Within r2SCAN, CaFe2Si2 (I4/mmm, no. 139) (at a pressure of 2 GPa) is found to have a volume per atom of 15.4 Å³/atom.